With r2SCAN+U+rVV10 shifted to the HSE06 gap, we obtain for CoSeO3·H2O [#14] an onset of direct absorption at 1 per μm of 4.75 eV, a calculated onset above band gap of 0.10 eV, an onset of direct absorption at 10 per μm of 5.57 eV, a direct absorption at 589 nm of 0.00 per μm and an efficiency of an ideal solar cell 0.5 μm thick by direct absorption of 0.0 %.

With r2SCAN+U, we obtain for Cr6O24P7 [#11] a density of 3.44 g/cm³.